Calculated properties

ThCr2Si2-type SmCo2Si2 (103), no spin; PBEsol; E_surf 1.92 J m-2
Ga2Sn2O7 (C2/c), (11-2) surface; r²SCAN; E_surf 1.03 J m-2
AgCuCdSnSe4 (I-4), (101) surface; r2SCAN+rVV10; E_surf 0.48 J m-2
orthorhombic Na2MnSe2 (110) (Ibam, #72); r²SCAN; E_surf 0.40 J m-2
orthorhombic YPtSi (210) (Pnma, #62); r²SCAN; E_surf 1.49 J m-2
orthorhombic HfOsSi (121) (Ima2, #46); r²SCAN; E_surf 2.62 J m-2
rhombohedral CdSn2As2 (01-15) (R-3m, #166); RPBE; E_surf 0.21 J m-2
tetragonal Zr4CuSi (110) (P4/mcc, #124); r²SCAN; E_surf 2.02 J m-2
monoclinic Ca5ZnO6 (131) (C2/m, #12); r²SCAN; E_surf 0.74 J m-2
triclinic Cd15Be8AuO24 (10-1) (P1, #1); r²SCAN (remark: may be polar); E_surf 0.98 J m-2
Ti2MoGe6 (C222), (201) surface; r²SCAN; E_surf 1.41 J m-2
hexagonal Cr4GaAlC2 (10-10) (P-6m2, #187); r²SCAN; E_surf 1.86 J m-2
Zr2AlN MAX phase (10-10); r²SCAN; E_surf 1.61 J m-2
Y2NiGaSn5 (Amm2), (111) surface, no spin; PBEsol; E_surf 0.97 J m-2
tetragonal Sc2TiIr5B2 (201) (P4/mbm, #127); PBEsol; E_surf 2.51 J m-2
hexagonal InTa7O19 (10-11) (P-6c2, #188); r²SCAN; E_surf 1.21 J m-2
orthorhombic K2AgP (310) (Cmcm, #63); r²SCAN; E_surf 0.52 J m-2
TiRhZn (P-3m1), (10-10) surface; r²SCAN; E_surf 1.82 J m-2
tetragonal Hg2SiS4 (105) (I-4, #82); r2SCAN+rVV10; E_surf 0.50 J m-2
Rh3Sb2 (P-6m2), (10-10) surface; r²SCAN; E_surf 1.13 J m-2
triclinic Cu2ZnSiTeS3 (010) (P1, #1); r2SCAN+rVV10; E_surf 0.58 J m-2
hexagonal WCo (10-11) (P6_3/mmc, #194), no spin; PBEsol; E_surf 3.60 J m-2
rhombohedral Nb6Pd7 (11-26) (R-3m, #166); r²SCAN; E_surf 1.81 J m-2
inverse perovskite Ca3TlN (110); r²SCAN; E_surf 0.87 J m-2